Calculations on tin at the zinc position (Sn_Zn) in rhombohedral Mg4Au2Zn (R-3m) (1 in 7) with rev-vdW-DF2 (remark: doubtful: it includes the strain energy of another functional's geometry) yield a ΔE_sub of 0.50 eV.